First-principles data

Q: What does HSE06 on r2SCAN geometries give for a Ga atom (bonded to 4 O; 3.73 Å from the defect) at an O vacancy holding one H (charge -1; as H on metal; the missing O was bonded to 2 Ga and 1 Zn; nearest metals Ga at 1.9 Å, Zn at 2.5 Å, Ga at 2.9 Å, Ga at 3.1 Å and In at 3.6 Å) in amorphous InGaZnO4 (remark: such values missed their lab check; a learned potential made the glass; metals trap two of the electrons, and in HSE06 such forms are almost never as stable as charge +1; includes a lasting rearrangement of the glass)?
A: The quadrupole interaction constant C_Q of the ⁷¹Ga nucleus is 12.1 MHz.